Simulation summary

Task: estimate the r²SCAN result for AgCrGeS3 in Cmcm, orthorhombic.
Answer: calculated min. direct gap 1.14 eV

Task: estimate the r²SCAN result for H6MnNaSr in F-43m, cubic.
Answer: calculated min. direct gap 0.77 eV

Q: What does HSE give for Cs3Nb2S11 in P21/c, monoclinic?
A: The calculated min. direct gap is 2.41 eV and the calculated band gap including spin-orbit coupling is 2.39 eV.

Q: What does HSE give for zinc-blende beryllia?
A: The calculated min. direct gap is 9.52 eV and the calculated band gap including spin-orbit coupling is 8.66 eV.
When BeO (P63mc) is measured, the band gap is 10.6 eV and the band gap is 10.59 eV (ground-state structure, not zinc-blende; at Γ).

Q: What does HSE give for Ce2HfN6Sr3 in C2/m, monoclinic?
A: The calculated min. direct gap is 1.88 eV, the calculated band gap including spin-orbit coupling is 1.84 eV and the calculated SOC-corrected minimum direct gap is 1.84 eV.

Q: What does HSE give for Tl2CeScSe4 in P2/m?
A: The calculated min. direct gap is 1.61 eV.

Task: estimate the HSE result for BaCa2O7Zr2 in Imm2, orthorhombic.
Answer: calculated min. direct gap 5.10 eV and calculated band gap including spin-orbit coupling 4.52 eV

Task: estimate the r²SCAN result for CeCs2F6 in P-3m1, trigonal.
Answer: calculated min. direct gap 3.52 eV

Task: estimate the r²SCAN+rVV10 result for CdCl6RbRu in C2, monoclinic.
Answer: calculated min. direct gap 0.59 eV

Task: estimate the r²SCAN+U result for chromium(III) phosphate (CrPO4) in P-1, triclinic.
Answer: calculated min. direct gap 2.16 eV

Task: estimate the HSE result for CoCrF6K in P-1, triclinic.
Answer: calculated min. direct gap 4.15 eV

Q: What does HSE give for barium hexafluorohafnate (BaHfF6) in Cmme, orthorhombic?
A: The calculated min. direct gap is 9.58 eV, the calculated band gap including spin-orbit coupling is 9.44 eV and the calculated SOC-corrected minimum direct gap is 9.51 eV.

Q: What does r²SCAN+rVV10 give for C14H22N8O12 in P-1?
A: The calculated min. direct gap is 3.00 eV.

Q: What does HSE give for AuCaF4 in I4/mcm, tetragonal?
A: The calculated min. direct gap is 3.11 eV and the calculated band gap including spin-orbit coupling is 2.98 eV.

Task: estimate the HSE result for VWF6 in R-3.
Answer: calculated min. direct gap 1.37 eV

Q: What does HSE give for CrO6PuZn in P-31c, trigonal?
A: The calculated min. direct gap is 1.75 eV.

Q: What does HSE give for Cl5K2RbZn in I4/mcm, tetragonal?
A: The calculated min. direct gap is 5.85 eV and the calculated band gap including spin-orbit coupling is 5.70 eV.

Q: What does HSE give for Cl8Li2PbTc in P-1, triclinic?
A: The calculated min. direct gap is 2.67 eV.

Q: What does r²SCAN+rVV10 give for KYb(C2O4)2·4H2O in C2/c, monoclinic?
A: The calculated min. direct gap is 1.03 eV and the calculated band gap including spin-orbit coupling is 0.85 eV.

Q: What does HSE give for GaRhSe3 in Pnma, orthorhombic?
A: The calculated min. direct gap is 2.07 eV and the calculated band gap including spin-orbit coupling is 1.99 eV.

Task: estimate the r²SCAN result for Ag2F6MgPd in C2/m, monoclinic.
Answer: calculated min. direct gap 1.54 eV

Q: What does HSE give for Bi2PuRb3S6 in C2/m, monoclinic?
A: The calculated min. direct gap is 2.71 eV.

Q: What does HSE give for CaF4Mg in Cmc21, orthorhombic?
A: The calculated min. direct gap is 9.10 eV and the calculated band gap including spin-orbit coupling is 9.07 eV.

Task: estimate the HSE result for AlCeS4Tl in P21/m, monoclinic.
Answer: calculated min. direct gap 1.37 eV, calculated band gap including spin-orbit coupling 1.26 eV and calculated SOC-corrected minimum direct gap 1.26 eV